DFT results

With r2SCAN+rVV10, we obtain for Cs2HgSnI4 [C2/m] a magnitude of the Hg quadrupole coupling constant of 92.1 MHz and a highest-frequency Hg NQR line of 51.8 MHz.

Calculations on gamma-In2Se3 with HSE06 with spin–orbit coupling yield an undoped electrical conductivity over relaxation time along the a axis at 900 K of 6.2e-05 ×10¹⁸ per Ω m s and an intrinsic c-axis conductivity normalised by the relaxation time τ at 900 K of 5.1e-05 ×10¹⁸ per Ω m s.

Calculations on BaB2Se6 [Cmce, no. 64] with r2SCAN with spin–orbit coupling yield an undoped electrical conductivity over relaxation time along the a axis at 900 K of 1.6e-05 ×10¹⁸ per Ω m s, a σb/τ (undoped, 900 K) of 1.6e-05 ×10¹⁸ per Ω m s and an intrinsic c-axis conductivity normalised by the relaxation time τ at 900 K of 3.4e-05 ×10¹⁸ per Ω m s.

With r2SCAN+rVV10, we obtain for CuInGeSe4 [I-4, no. 82] a 1D u_rms(Cu) at 298 K of 0.133 Å, a 1D u_rms(In) at 298 K of 0.112 Å, a 1D u_rms(Ge) at 298 K of 0.105 Å and a 1D u_rms(Se) at 298 K of 0.110 Å.

With r2SCAN+rVV10, we obtain for SrSn3S4 [Pm, no. 6] a 1D u_rms(Sr) at 298 K of 0.103 Å, a 1D u_rms(Sn) at 298 K of 0.127 Å and a 1D u_rms(S) at 298 K of 0.108 Å.

Calculations on the 197Au Mössbauer parameters of Ba3Au [Pnma, no. 62] with r2SCAN meta-GGA yield an Au quadrupole splitting of 2.14 mm/s, an EFG Vzz (Au) of 20.1 ×10²¹ V/m² and an EFG asymmetry (Au) of 0.20.

With r2SCAN with spin–orbit coupling, we obtain for Cr3Zn2N [P4132] an anisotropy constant K of 0.28 MJ/m³, a MCA energy of 0.042 meV per magnetic atom, an anisotropy field of 1.4 T, a dimensionless magnetic hardness (κ) of 1.22 and a theoretical limit of the magnetic energy product (BH)_max of 46 kJ/m³.

Calculations on a Hg self-interstitial in MgHgTe2 [I-42d, no. 122] (in the growth that favours it most) with r2SCAN+rVV10 with HSE06 band edges (remark: further charges may be stable) yield a defect formation energy at mid-gap of 1.08 eV.

With r2SCAN meta-GGA, we obtain for Co2Ta9S6 [P-62m, no. 189] (remark: The state that began with all its spins parallel has lost its moments, and lies 16 meV per spin above this order in r2SCAN, which is far less than parallel spins do in the model. So its spins don't follow the model, and none of these values can be relied on) an AFM–PM transition temperature TN of 70 K, a Curie–Weiss θ of -78 K, a maximum spin wave speed c_max of 40 km/s and a slowest magnon speed of 27 km/s.

Calculations on Fd-3m MgIn2S4(100) covered by Pnma GeS(001) with r2SCAN+rVV10 with HSE06 band edges (remark: this method missed its lab check) yield a valence-band edge of GeS above that of MgIn2S4 of 1.30 eV and a conduction-band edge of GeS above that of MgIn2S4 of 0.26 eV.

With r2SCAN meta-GGA, we obtain for NbPdPt [Pmmm] an EFG Vzz (Pt) of 8.41 ×10²¹ V/m² and an EFG asymmetry (Pt) of 0.05.

Calculations on PdV2S4 [P-1, no. 2] with r2SCAN with spin–orbit coupling yield an anisotropy constant K of 0.24 MJ/m³ and a MCA energy of 0.090 meV per magnetic atom.